Computed values

formula, system, functional, remark, "H_rel (298 K, separated reactants as zero) [kJ mol⁻¹]"
exit-channel complex of the gas-phase ReCl₅ + AlH₃ → ReHCl₄ + AlH₂Cl ligand exchange, spin triplet, PBE0-D3(BJ)//ωB97X-D3(BJ), not checked against measurements; strong spin-orbit coupling is left out, -281.5
intermediate of the gas-phase ligand exchange Ni(tmeda)Cl2 + BH3 → NiH(tmeda)Cl + BH2Cl, "triplet, with both the old and the new bonds; tmeda: tetramethylethylenediamine", r2SCAN-D4//ωB97X-D3(BJ) (ωB97X-V for some structures), not checked against measurements, -99.5
initial complex formed between GaF₃ and HCl in the gas phase before protolytic cleavage to GaClF₂ and HF, total electron spin 0, PBE0-D3(BJ)//ωB97X-D3(BJ), not checked against measurements, -45.2
pre-reactive complex for gas-phase ligand exchange between RhF₆ and AlH₃ to form RhHF₅ and AlH₂F, quartet state, ωB97M-V//ωB97X-D3(BJ), not checked against measurements, -484.8
the reactant complex of the gas-phase ligand exchange Pt(acac)2 + BH3 → PtH(acac) + BH2OC(CH3)(CHC(CH3)(O)), singlet; acac: acetylacetonate, ωB97M-V//ωB97X-D3(BJ), not checked against measurements, -62.3
pre-reaction complex of the gas-phase protolysis TaCl₅ + CH₃CH(CH₃)OH → Ta(CH₃CH(CH₃)O)Cl₄ + HCl, total electron spin 0, PBE0-D3(BJ)//ωB97X-D3(BJ), not checked against measurements, -91.7
initial complex formed between HfF₄ and CH₃OH in the gas phase before protolytic cleavage to Hf(CH₃O)F₃ and HF, total electron spin 0, ωB97M-V//ωB97X-D3(BJ), not checked against measurements, -88.3
the product complex of the gas-phase ligand exchange WF6 + Zn(C2H5)2 → W(C2H5)F5 + Zn(C2H5)F, singlet, PBE0-D3(BJ)//ωB97X-D3(BJ), not checked against measurements, -49.3
initial complex formed between WO₂Cl₂ and N₂H₄ in the gas phase before protolytic cleavage to WO₂(NH₂NH)Cl and HCl, total electron spin 0, PBE0-D3(BJ)//ωB97X-D3(BJ), not checked against measurements, -97.4
pre-reactive complex for gas-phase ligand exchange between ScBr₃ and SiH₂Cl₂ to form ScBr₂Cl and SiH₂BrCl, total electron spin 0, ωB97M-V//ωB97X-D3(BJ), not checked against measurements, -67.8
product complex for the gas-phase abstraction reaction WF₆ + SiH₃ → WF₅ + SiH₃F, doublet spin state, r2SCAN-D4//ωB97X-D3(BJ), not checked against measurements; strong spin-orbit coupling is left out, -131.1
exit-channel complex of the gas-phase SnCl₂ + Zn(C₂H₅)₂ → Sn(C₂H₅)Cl + Zn(C₂H₅)Cl ligand exchange, total electron spin 0, r2SCAN-D4//ωB97X-D3(BJ), not checked against measurements, -113.9
reactant complex of the gas-phase abstraction Ru(C6H6)(chd) + OH → Ru(cyclo[CH2CHCHCHCHCH])(C6H6) + H2O, "doublet; chd: 1,3-cyclohexadiene", r2SCAN-D4//ωB97X-D3(BJ), not checked against measurements, -156.0
reactant complex of the gas-phase protolysis Rh(Me-amd)(CO)2 + HI → RhI(CO)2 + HMe-amd, "singlet; HMe-amd: N,N'-dimethylacetamidine, Me-amd: N,N'-dimethylacetamidinate", PW6B95-D3(BJ)//ωB97X-D3(BJ), not checked against measurements, -35.7
reactant complex of the gas-phase oxidative addition Ru(dmbd)(CO)2 + SiH2Cl2 → RuH(SiHCl2)(dmbd)(CO)2, "singlet; dmbd: 2,3-dimethylbutadiene", ωB97M-V//ωB97X-D3(BJ), not checked against measurements, -58.6
reactant complex of the gas-phase oxidative addition MoCp(CO)(NO) + NH3 → MoH(NH2)Cp(CO)(NO), total electron spin 0, r2SCAN-D4//ωB97X-D3(BJ) (ωB97X-V for some structures), not checked against measurements, -141.6